First-principles data

[v2-sregTM] CsCl-type MnPd, Ag substituting for Mn, 6.25% Ag doping (remark: not the ground state): mean density of states in a window of roughly ±0.4 eV centred on EF = 0.488 states/eV per atom, spin polarisation near the Fermi level = -41.08 %, total magnetic moment per cell = 67.76 μB, largest atomic spin magnetic moment = 4.019 μB
[PBEsol] MoRu5 [P-6m2]: mean density of states in a window of roughly ±0.4 eV centred on EF = 0.910 states/eV per atom